Calculated properties

HSE06@PBE gives a (001) film of SrTe (about 13 Å thick, with Ba for the outermost Sr) an E_vac − E_CBM of 2.15 eV.
LDA gives a sheet of BiSbSeTe2 (R3m) (2 layers) (remark: doubtful) an E_vac − E_CBM of 4.53 eV.
PBE gives the (0 1 0) face of M'-type TaYO4 (11.1 Å thick film) an E_vac − E_CBM of 3.39 eV.
PBE0@PBE gives the (010) surface of Al2Se3 (Cc) (13.4 Å film) an E_vac − E_CBM of 3.46 eV.
LDA predicts that the (0 0 1) face of CdCl2 (Pnnm) (7.8 Å thick film) has an E_vac − E_CBM of 5.26 eV.
r²SCAN+D4 predicts that the (111) surface of C (Fd-3m) (10.3 Å film, hydrogen-capped) has an E_vac − E_CBM of 0.45 eV.
PBEsol+D3 gives a 2D sheet of ordered Sb2Se1.5Te1.5 (remark: doubtful) an E_vac − E_CBM of 4.70 eV.
PBE predicts that the (0001) surface of beta-Ge3N4 (P63/m) (4.7 Å film) has an E_vac − E_CBM of 5.78 eV.